{"formula": "clean (111) surface of copper", "case": "reaction [C2H5S]* + HfCl4 → Cl* + [C2H5S]HfCl3 at a full inhibitor layer of ethanethiol (bound by EtSH → C2H5S* + ½ H2; 6.1 per nm²), 1.48 nm² periodic slab model", "xc": "optB88-vdW//r2SCAN+rVV10", "remark": "not checked against measurements; the separated products may be too high", "ΔE, separated reactants → separated products [eV]": 0.66}
{"formula": "a-InGaZnO4 (low density, 5.24 g/cc)", "case": "In atom (bonded to 4 O; 2.72 Å from the defect) at an O vacancy holding two H (charge 0; as two H on metals; the missing O was bonded to 1 In, 1 Ga and 1 Zn; nearest metals Ga at 1.7 Å, Zn at 1.8 Å, In at 2.7 Å, Zn at 2.8 Å and In at 3.5 Å)", "xc": "HSE06 on r2SCAN geometries", "remark": "such values missed their lab check, which had only other elements; a learned potential made the glass", "¹¹⁵In quadrupolar coupling constant C_Q [MHz]": 532}
{"formula": "first transition state in the aqueous cleavage of the Si-O bond of Si(OSiH3)3-OH (a cluster model of SiO2) by acetic acid", "case": "3 further explicit waters, etchant at 1 mol/L, associative path; at this point: Si-O forms and H transfer", "xc": "B3LYP-D4/C-PCM", "d(Si–O) for the bond to the leaving group [Å]": 1.695, "abs(ν_imag) [cm^-1]": 285, "r(Si–O, forming) [Å]": 2.038, "attack angle relative to the bond to the leaving group [degrees]": 84}
{"formula": "a 6-atom Cu cluster on Si(100)-(2×1), with one OH and one H on each dimer, and every OH on the same side of the row", "case": "unreacted with the surface", "xc": "PBEsol", "remark": "the same calculation in r2SCAN+rVV10 missed its lab check; an atom lies within the surface; rests on an intact structure that is metastable against reacting with the surface; the flat form isn't level", "energy of the heaped or upright form less the flat-lying form [eV]": 0.03}
{"formula": "clean (001) surface of C54-type TiSi2", "case": "reaction MoCl5 → MoCl5* (between the inhibitors) at a full inhibitor layer of butylphosphonic acid (bound by BuPO3H2 → PC4H10O3* + H*; 3.8 per nm²), 1.57 nm² periodic slab model", "xc": "r2SCAN+rVV10", "remark": "not checked against measurements; the adsorbed precursor is ionized, so this holds only at about one per cell; the slab has a lower form; the top may be a constrained point on the way into the layer", "activation barrier from the adsorbed state [eV]": 0.50}
{"formula": "dissociation of adsorbed Al(CH3CH(CH2)CH3)Cl into adsorbed AlCl and CH3CH(CH2)CH3 on Al-terminated RuAl(100)", "xc": "harmonic transition-state theory on RPBE//rev-vdW-DF2", "log₁₀ of the forward rate constant kf (s⁻¹) at 200 °C": 3.7, "log₁₀ of the forward rate constant kf (s⁻¹) at 300 °C": 5.3, "log₁₀ of the forward rate constant kf (s⁻¹) at 400 °C": 6.4, "log10 of the backward rate constant in site⁻¹ s⁻¹ at 300 °C and unit coverages": 7.0}
{"formula": "HfZrO4", "sg": "Pc", "case": "W on Hf's site next to a vacancy of Zr, an ordered alloy, in its lowest form at each charge", "xc": "r²SCAN", "remark": "the supercell may bias an open shell's anisotropy; not checked against measurements", "strain derivative of the defect formation energy, dE_f/dε, for biaxial tension in the (001) plane, q = -4, EF at the VBM [meV/%]": -47, "strain derivative of the defect formation energy under uniaxial tension along [100], charge state -4, Fermi level at the VBM [meV/%]": 70}
{"formula": "F2 on α-cristobalite SiO2(101) with 4.9 single silanols per nm²", "case": "coverage 0.61 per nm², reacted: split into F (on Si) and OHF (with OH from the surface, unbound), 1 F-F bond opened", "xc": "RPBE-D3//r2SCAN+rVV10", "remark": "the same calculation in r2SCAN+rVV10 missed its lab check; other products may be lower", "adsorption energy with surface reaction, referenced to the gas-phase molecule (exothermic negative) [eV]": -1.97}
{"formula": "SrBi3", "sg": "Pm-3m", "case": "r2SCAN structure", "xc": "r²SCAN", "remark": "without dispersion, so weakly bound layers or chains may lie too far apart", "G/A (ballistic) across (001) [×10¹⁵ S/m²]": 0.573, "G/A (ballistic) across (110) [×10¹⁵ S/m²]": 0.566, "G/A (ballistic) across (111) [×10¹⁵ S/m²]": 0.581}
{"formula": "AlN (aluminum nitride)", "sg": "P63mc", "case": "ordered alloy with Y on 1 of 6 Al sites, wurtzite-type, uncharged Al5YN6 cell in space group P31m, under pure shear stress along [-12-10] on (10-10), remaining stresses relaxed", "xc": "r²SCAN", "remark": "not checked against measurements; earlier instabilities weren't tested", "ideal shear strength (first maximum of the true stress) [GPa]": 15.9, "critical engineering shear strain at the stress peak [%]": 28, "change in ideal shear strength relative to the pure host [%]": -20.4}
{"formula": "4H-SiC", "sg": "P63mc", "case": "Co on Si's site, 4H polytype, charge 0, spin 1/2, on the hexagonal site of Si, about Cs symmetry, nucleus: C with 3 Si at 1.85 Å and 1 Co at 1.96 Å, 1.96 Å from the atom with the most spin", "xc": "HSE06", "remark": "may be spin-contaminated", "isotropic HFCC for ¹³C [MHz]": 33.6, "¹³C anisotropic hyperfine parameter b (A∥ = a + 2b) [MHz]": 10.8, "integrated spin magnetization in the atom's Voronoi volume [electrons]": 0.079, "atomic s spin population ρs (PAW sphere) [electrons]": 0.005, "net p-electron spin within the atom's projector augmented-wave sphere [electrons]": 0.029}
{"formula": "gaseous SbOCl", "case": "name: chlorooxoantimony", "xc": "PBE0-D3(BJ)//ωB97X-D3(BJ)", "remark": "not checked against measurements", "IE_v [eV]": 10.17, "adiabatic IE [eV]": 9.83, "EA_v [eV]": 1.75, "adiabatic electron affinity (AEA) [eV]": 1.98, "VDE (anion) [eV]": 2.12}
{"formula": "Rb2Hg7", "sg": "P-3m1", "case": "r2SCAN structure", "xc": "r2SCAN + spin-orbit coupling + Boltzmann transport with a constant mean free path", "remark": "not checked against measurements", "transverse Lorentz-force magnetoresistance Δρ/ρ (mean over three axes, B × MFP = 100 T nm) [%]": 2.7, "transverse Lorentz-force magnetoresistance Δρ/ρ (mean over three axes, B × MFP = 1000 T nm) [%]": 68, "longitudinal orbital magnetoresistance Δρ/ρ at Bℓ = 100 T nm, averaged over three axes [%]": 1.1, "longitudinal orbital magnetoresistance Δρ/ρ at Bℓ = 1000 T nm, averaged over three axes [%]": 20}
{"formula": "bare Mo(110) against amorphous Si3N4 having 4.3 NH2 and 4.3 NH sites per nm²", "case": "initial uptake of MoCl5 after the inhibitor 1,3-dimethylimidazol-2-ylidene (100 Pa; a full layer wherever it stays), gas-phase precursor at a pressure of 10 Pa", "xc": "transition-state theory on optB88-vdW//r2SCAN+rVV10 (no better than guessing on published processes)", "remark": "r2SCAN+rVV10 missed its lab check on sticking probabilities; first steps on ideal surfaces, not a film's selectivity; one patch of a glass that a learned potential made; the limits are for a further step that takes 1 s or no time; the slab has a lower form; this approach missed its lab check on selectivity; uptake on Mo(110) may be too high; uptake on Si3N4 may be too high", "minimum log10 ratio of the uptake rate on Mo(110) to that on Si3N4 at 550 °C": -4.2, "upper limit of log10 of the uptake rate on Mo(110) over that on Si3N4 at 550 °C": 0.4}
{"formula": "surface decomposition of SiClF3* to SiClF2* + F* on the Si termination of tetragonal-phase WSi2(112)", "xc": "r2SCAN+rVV10//rev-vdW-DF2", "remark": "the same calculation in rev-vdW-DF2 missed its lab check", "Ea from the adsorbed reactant [eV]": 0.85, "transition-state energy referenced to the vapor-phase reactant [eV]": 0.54}
{"formula": "gas-phase dissociative ionization e⁻ + GaEtCl → GaCl + C2H5⁺ + 2 e⁻", "xc": "CCSD(T)//ωB97X-D3(BJ)", "remark": "not checked against measurements", "thermodynamic threshold (T = 0 K) [eV]": 8.76}
{"formula": "gas-phase dissociation HfCl3(OSiMe3) → HfCl2(OSiMe3) + Cl", "xc": "B2GP-PLYP-D3(BJ)//ωB97X-D3(BJ)", "remark": "not checked against measurements", "bond dissociation energy D_0 [eV]": 5.35}
{"formula": "non-crystalline In-Zn oxide of metal composition In:Zn = 1:3", "case": "Zn atom (bonded to 4 O; 2.64 Å from the defect) (the higher in shift of 2 such) at interstitial H (charge +1; as a hydroxyl; nearest metals Zn at 2.5 Å, Zn at 2.5 Å, Zn at 2.6 Å, Zn at 2.6 Å and Zn at 2.6 Å)", "xc": "r²SCAN", "remark": "not checked against measurements; a learned potential made the glass; includes a lasting rearrangement of the glass; without the cell's charged background, about 0.2 eV higher per unit of positive charge; with the core hole its sign may differ", "Zn 1s BE shift (initial state only) vs. mean Zn BE of the defect-free film [eV]": 0.06, "initial-state contribution to the Zn 1s binding energy shift, referenced to the same atom with no defect present [eV]": 0.18}
{"formula": "TaNBr2* → TaNBr* + Br* on the N-terminated ε-TaN(10-11) surface", "xc": "harmonic transition-state theory on r2SCAN+rVV10//rev-vdW-DF2", "remark": "the same calculation in rev-vdW-DF2 missed its lab check on barriers", "log₁₀ of the forward rate constant kf (s⁻¹) at 200 °C": 8.8, "log₁₀ of the forward rate constant kf (s⁻¹) at 300 °C": 9.4, "log₁₀ of the forward rate constant kf (s⁻¹) at 400 °C": 9.8, "log10 of the backward rate constant in site⁻¹ s⁻¹ at 300 °C and unit coverages": 8.3}
{"formula": "α-AlF3(01-12) at its fivefold site", "case": "reaction Al* + 3 F* + 2 Hacac(g) → Al vacancy + AlF(acac)2(g) + 2 HF(g) at a top Al atom (originally bonded to 5 F), 1.92 nm² cell", "xc": "HSE06-D3(BJ)//r2SCAN+rVV10", "remark": "r2SCAN+rVV10 missed its lab check on which materials etch", "overall energy of reaction per atom etched [eV]": 4.13}
{"formula": "3-atom Ta cluster on bare NiSi(010), in the setting Pnma, whose b is the shortest axis", "case": "minimum-energy geometry found, adsorbate–surface reaction allowed", "xc": "r2SCAN+rVV10", "remark": "may include a change of the surface itself; it reacts with the surface, and a lower structure may well be missing; the thin slab distorts; the surface is metastable, as it has a lower form", "shortest Ta-Ta bond length in the cluster [Å]": 2.93, "nearest-neighbour distance to surface Si [Å]": 2.46, "Q_Bader of the cluster [e]": 3.30, "cluster-projected net spin moment, Hirshfeld scheme [μ_B]": 0.0, "E_adh (vs. isolated cluster at its as-adsorbed geometry, positive if bound) [eV]": 20.65}
{"formula": "film of Hf0.5Zr0.5O2 on SiO2-covered Si(001)", "case": "Hf atom (bonded to 7 O at 2.03 to 2.39 Å; 5.1 Å into the amorphous Hf0.5Zr0.5O2 from the SiO2/Hf0.5Zr0.5O2 interface nearest the channel's lower face) in a stack", "xc": "r2SCAN ΔSCF on HSE06 geometries", "remark": "atoms' shifts narrowly missed their lab check; one small model of the interface; a final state kept from drawing electrons into an empty level; the frozen core made Hf's shifts 21% too large in test molecules", "ΔEB(Hf 4f) referenced to the average line position inside the a-Hf0.5Zr0.5O2 layer [eV]": 0.09}
{"formula": "pseudomorphic Ti/Pt(110)", "case": "film thickness of 2 monolayers", "xc": "r2SCAN+rVV10", "remark": "the program warned about an electronic state; the slab's magnetism may be an artefact", "work function (WF) [eV]": 3.24, "shortest distance between the first layer and substrate Pt atoms [Å]": 2.64, "Bader charge q per atom, first atomic layer [e]": 0.88, "magnitude of the Hirshfeld spin moment per top-layer atom [μ_B]": 0.06, "εd − EF (top layer) [eV]": 0.99}
{"formula": "corundum-type gallium(III) oxide", "case": "hafnium substituting for gallium, in the q = +1 charge state", "xc": "PBEsol (partly with r2SCAN force constants) + T-matrix", "remark": "not checked against measurements; the defect's scattering is probably a little low; a weak resonance can come from the cell's size", "phonon-scattering resonance frequency f_res [THz]": 2.8}
{"formula": "gaseous La(iPrCp)2", "case": "name: bis(isopropylcyclopentadienyl)lanthanum", "xc": "PBE0-D3(BJ)//ωB97X-D3(BJ)", "remark": "not checked against measurements", "IE_v [eV]": 4.42, "adiabatic ionisation energy to the rearranged cation [eV]": 4.14}
{"formula": "gas-phase dissociation Ge(OH)(Me-amd) → Ge(OH) + Me-amd", "case": "Me-amd: N,N'-dimethylacetamidinato", "xc": "B2GP-PLYP-D3(BJ)//ωB97X-D3(BJ)", "remark": "not checked against measurements", "bond dissociation energy D_0 [eV]": 3.83}
{"formula": "isolated Be⁰–Ru⁰ atom pair", "case": "lowest electronic state found, unrestricted calculation", "xc": "scalar-relativistic r2SCAN", "net number of unpaired electrons at 0.9 Å": 0.00, "net number of unpaired electrons at 1 Å": 0.00, "net number of unpaired electrons at 1.1 Å": 2, "net number of unpaired electrons at 1.2 Å": 2, "net number of unpaired electrons at 1.3 Å": 2, "net number of unpaired electrons at 1.4 Å": 2}
{"formula": "gas-phase reaction NbFCl2⁻ → NbCl2⁻ + F", "xc": "ωB97M-V//ωB97X-D3(BJ)", "remark": "not checked against measurements; a ground state's spin is unsure", "reaction energy for dissociation at 0 K [eV]": 6.13}
{"formula": "one adsorbed Pd atom on an Mo(110) substrate", "xc": "r2SCAN+rVV10", "remark": "this method missed its lab check on barriers", "hopping diffusion barrier E_hop along the lowest-barrier direction [eV]": 0.453}
{"formula": "a regular Si-O bond near the interface of amorphous SiO2 on amorphous InGaZnO4 (model 2)", "case": "2.1 Å into the amorphous SiO2 from interface 1, total charge 0, reaction: Si-O + a free H atom → Si• + H-O", "xc": "r2SCAN+rVV10", "remark": "one path at one site in one model; an end point may not be fully relaxed; a higher saddle may be missing; more than one step, with one saddle converged; not checked against measurements", "energy of the transition state relative to the neutral site alone and a free H atom [eV]": 0.72}
{"formula": "amorphous In-Ga-Zn oxide (In:Ga:Zn = 1:1:2)", "case": "O atom (bonded to 1 In, 1 Ga and 2 Zn; to 2 In and 2 Zn without the defect; 3.16 Å from the defect) at an O vacancy holding one H (charge -1; as H on metal; the missing O was bonded to 1 In and 2 Zn; nearest metals Zn at 1.9 Å, Zn at 2.3 Å, Zn at 2.9 Å, In at 2.9 Å and Zn at 3.3 Å)", "xc": "r²SCAN", "remark": "not checked against measurements; a learned potential made the glass; it may ionize in a larger cell; metals trap two of the electrons, and in HSE06 such forms are almost never as stable as charge +1; includes a lasting rearrangement of the glass; without the cell's charged background, about 0.2 eV higher per unit of positive charge; with the core hole its sign may differ", "O 1s BE shift (initial state only) vs. mean O BE of the defect-free film [eV]": 0.10, "initial-state contribution to the O 1s binding energy shift, referenced to the same atom with no defect present [eV]": 0.06}
{"formula": "solid In(C7H9O2)3 (C7H9O2 has SMILES CC(=O)C1=C([O-])CCC1)", "case": "molecular crystal, space group P21/c, 4 formula units per primitive cell, hypothetical packing copied from the Al analogue", "xc": "rev-vdW-DF2", "average In-O bond distance [Å]": 2.166, "shortest intermolecular O···H distance [Å]": 2.23, "shortest intermolecular C···H distance [Å]": 2.51, "shortest intermolecular H···H distance [Å]": 2.18}